Q: What does r2SCAN+D3(BJ) give for neutral antisite S on the Sn sublattice in Sn3PtS8 (R-3m) (supercell of 24 atoms)?
A: The computed widest gap near the Fermi level is 0.812 eV and the computed gap between filled and empty levels is 0.812 eV.